First-principles data

transition-state theory on r2SCAN+rVV10 predicts that the reaction Ru(EtCp)* + H2 → RuH* + EtCpH on amorphous SiO2 with 4.1 OH per nm², carrying the product of O-H* + Ru(EtCp)(dmpd) → O-Ru(EtCp)* + Hdmpd (in-plane cell area 1.45 nm², pressure of the gas 10 Pa) (remark: not checked against measurements; a structure isn't fully relaxed; one patch of a glass that a learned potential made; the precursor's own reaction is doubtful; the product can fall back, so it assumes a further step that takes 1 s; the reference surface isn't in its lowest form; the reference surface relaxed to a lower form; the saddle may be that of another motion; the slab has a lower form; with estimated vibrations) has a log10 of the net rate per site in s⁻¹, ignoring competing reactions (150 °C) of -11.3, a log10 of the net rate per site in s⁻¹, ignoring competing reactions (250 °C) of -11.3, a log10 of the net rate per site in s⁻¹, ignoring competing reactions (350 °C) of -11.3 and a log10 of the net rate per site in s⁻¹, ignoring competing reactions (450 °C) of -11.4.
transition-state theory on optB88-vdW//r2SCAN+rVV10 gives the reaction Hacac → acac* + H* (by O-H scission; Hacac = acetylacetone (enol)) on clean Ru(0001) surface (in-plane cell area 1.01 nm², pressure of the gas 10 Pa) (remark: r2SCAN+rVV10 missed its lab check on sticking probabilities; assumes that the H is carried off; with estimated vibrations) a log10 of the net rate per site in s⁻¹, ignoring competing reactions (150 °C) of 3.5, a log10 of the net rate per site in s⁻¹, ignoring competing reactions (250 °C) of 4.2, a log10 of the net rate per site in s⁻¹, ignoring competing reactions (350 °C) of 3.4 and a log10 of the net rate per site in s⁻¹, ignoring competing reactions (450 °C) of 2.6.
transition-state theory on r2SCAN+rVV10 predicts that the reaction O-H* + HfI4 → O-HfI3* + HI at a full inhibitor layer of ethanol (bound by EtOH + OH* → C2H5O* + H2O; 5.9 per nm²) on amorphous HfO2 with 6.7 OH per nm² (1.19 nm² cell, gas at 10 Pa) (remark: not checked against measurements; a lower path may exist; an unconfirmed saddle; one patch of a glass that a learned potential made; the separated products may be too high; with estimated vibrations) has a log10 of the net rate per site in s⁻¹, ignoring competing reactions (150 °C) of -2.6, a log10 of the net rate per site in s⁻¹, ignoring competing reactions (250 °C) of -2.5 and a log10 of the net rate per site in s⁻¹, ignoring competing reactions (350 °C) of -2.4.
transition-state theory on optB88-vdW//r2SCAN+rVV10 gives the reaction HfI4 → HfI3* + I* on clean Cu(111) surface (in-plane cell area 0.88 nm², pressure of the gas 10 Pa) (remark: r2SCAN+rVV10 missed its lab check on sticking probabilities; the product can fall back, so it assumes a further step that takes 1 s) a log10 of the net rate per site in s⁻¹, ignoring competing reactions (150 °C) of 0.8, a log10 of the net rate per site in s⁻¹, ignoring competing reactions (250 °C) of 0.7, a log10 of the net rate per site in s⁻¹, ignoring competing reactions (350 °C) of 0.6 and a log10 of the net rate per site in s⁻¹, ignoring competing reactions (450 °C) of 0.4.
transition-state theory on r2SCAN+rVV10 predicts that the reaction RuO4 → RuO4* (in which the surface's Si-N bond parts) on amorphous Si3N4 with 4.3 NH2 and 4.3 NH per nm² (1.16 nm² cell, gas at 10 Pa) (remark: this method missed its lab check on sticking probabilities; an electron probably moves on adsorption; an unconfirmed saddle; its edge-sharing tetrahedra may be unusually reactive; its electronic state is in doubt; one patch of a glass that a learned potential made; the slab has a lower form; with estimated vibrations) has a log10 of the net rate per site in s⁻¹, ignoring competing reactions (150 °C) of -6.1, a log10 of the net rate per site in s⁻¹, ignoring competing reactions (250 °C) of -5.0, a log10 of the net rate per site in s⁻¹, ignoring competing reactions (350 °C) of -4.2 and a log10 of the net rate per site in s⁻¹, ignoring competing reactions (450 °C) of -3.7.
transition-state theory on r2SCAN+rVV10 gives the reaction O-H* + Si2H6 → O-SiH3* + SiH4 on amorphous Al2O3 with 7.2 OH per nm² (1.11 nm² cell, gas at 10 Pa) (remark: this method missed its lab check on sticking probabilities; includes a surface proton's move; one patch of a glass that a learned potential made; other bonds change too; the slab has a lower form) a log10 of the net rate per site in s⁻¹, ignoring competing reactions (150 °C) of -4.4, a log10 of the net rate per site in s⁻¹, ignoring competing reactions (250 °C) of -3.6, a log10 of the net rate per site in s⁻¹, ignoring competing reactions (350 °C) of -3.0 and a log10 of the net rate per site in s⁻¹, ignoring competing reactions (450 °C) of -2.6.
transition-state theory on r2SCAN+rVV10 gives the reaction [C7H5O]* + Hf(NMe2)4 → NMe2* + [C7H5O]Hf(NMe2)3* (Hf(NMe2)4 = tetrakis(dimethylamido)hafnium) at a full inhibitor layer of benzaldehyde (bound by benzaldehyde → C7H5O* + ½ H2; 2.0 per nm²) on clean W(110) surface (in-plane cell area 1.48 nm², pressure of the gas 10 Pa) (remark: not checked against measurements; an unconfirmed saddle; the product can fall back, so it assumes a further step that takes 1 s; with estimated vibrations) a log10 of the net rate per site in s⁻¹, ignoring competing reactions (150 °C) of -5.1, a log10 of the net rate per site in s⁻¹, ignoring competing reactions (250 °C) of -7.7 and a log10 of the net rate per site in s⁻¹, ignoring competing reactions (350 °C) of -9.6.
transition-state theory on r2SCAN+rVV10 predicts that the reaction O-H* + Ru(tmm)(CO)3 → O-Ru(CO)3(tmm·H)* (Ru(tmm)(CO)3 = tricarbonyl(trimethylenemethane)ruthenium) at a full inhibitor layer of butylphosphonic acid (bound by BuPO3H2 + OH* → PC4H10O3* + H2O; 1.4 per nm²) on amorphous WO3 with an OH density of 4.1 nm⁻², as a model of native W oxide (in-plane cell area 1.46 nm², pressure of the gas 10 Pa) (remark: not checked against measurements; one patch of a glass that a learned potential made; the product can fall back, so it assumes a further step that takes 1 s; with estimated vibrations) has a log10 of the net rate per site in s⁻¹, ignoring competing reactions (150 °C) of -3.4, a log10 of the net rate per site in s⁻¹, ignoring competing reactions (250 °C) of -5.4 and a log10 of the net rate per site in s⁻¹, ignoring competing reactions (350 °C) of -6.8.
transition-state theory on r2SCAN+rVV10 predicts that the reaction [C5H4N]* + Hf(NMe2)4 → NMe2* + [C5H4N]Hf(NMe2)3* (Hf(NMe2)4 = tetrakis(dimethylamido)hafnium) at a full inhibitor layer of pyridine (bound by pyridine → C5H4N* + ½ H2; 4.5 per nm²), less one molecule per cell, on clean (100)-oriented TiN surface (in-plane cell area 1.78 nm², pressure of the gas 10 Pa) (remark: not checked against measurements; from a constrained structure, not a true saddle; its electronic state is in doubt; the final products' energy is unknown; with estimated vibrations) has a log10 of the net rate per site in s⁻¹, ignoring competing reactions (150 °C) of -37.1, a log10 of the net rate per site in s⁻¹, ignoring competing reactions (250 °C) of -31.5 and a log10 of the net rate per site in s⁻¹, ignoring competing reactions (350 °C) of -27.6.